Calculated properties

Compound  Space group  Case  Theory  Remark  Result
PtSBr2  P21/m  -2% biaxial strain in the (100) plane  HSE  -  calculated min. direct gap 2.256 eV
LaGaIn2O6  R-3  -  SevenNet-l3i5 (machine-learned potential)  -  G_VRH 51.04 GPa; modulus of elasticity (Hill average) 133.7 GPa; elastic stiffness constant C11 218.9 GPa; elastic stiffness constant C12 95.88 GPa; elastic stiffness constant C13 61.72 GPa; elastic stiffness constant C33 186.9 GPa
Ga2BP3  Cmc21, No. 36  +0.75% uniaxial strain along [010]  r²SCAN  -  a-axis lattice constant 10.87 Å; unit-cell parameter b 6.326 Å; c-axis length 5.947 Å; mass density 3.951 g/cm^3; average nearest-neighbor distance ⟨dNN⟩ 2.110 Å; shortest bond length from P to its first coordination sphere 1.987 Å
CuNi2Sn  P4/mmm  -  HSE  doubtful: the cell and its end members may not have kept one structure  ΔE_mix vs. Pm-3m Ni3Sn and Pm-3m Cu3Sn -27.50 meV per atom
CsScS2  P63/mmc  -  r²SCAN+D3(BJ)-ATM  -  εs 13.4
intermetallic ScCo4Zn  F-43m, No. 216  -  r²SCAN  -  enthalpy of formation -0.19 eV/atom
ZrNbB4 (zirconium niobium boride)  Immm, No. 71  -  r²SCAN  -  calculated electronic band gap 0.00 eV
PtNiGeSi  Pmm2  at 7.5 GPa  SOGGA  -  mean atomic volume 13.0 Å3/atom
intermetallic NaLi2LaBi2  P-3m1, No. 164  -  PET-OMat-S (machine-learned potential)  -  bulk modulus B 33 GPa
WScMgCaO6  Cm, No. 8  -  GGA-PBEsol  -  polycrystalline P-wave velocity 7.074 km s⁻¹; transverse elastic wave velocity in the polycrystal 3.793 km s⁻¹; Debye temperature derived from elastic moduli 559.3 K
intermetallic NbCo2  Immm, No. 71  -  SOGGA  -  density of electronic states g(E) within roughly 0.2 eV on either side of the Fermi level 1.345 states/eV per atom; mean Fermi speed 2.424 10⁵ m/s; DOS spin polarization near EF -40.73 %; highest spin moment of any atom 0.844 Bohr magnetons
MgCu2VTe4  I-42m  -  PBEsol+DMFT  -  largest lasting magnetic moment of any d shell in the paramagnetic regime 1.743 Bohr magnetons; max. instantaneous d moment 2.407 Bohr magnetons; quasiparticle mass renormalization 2.797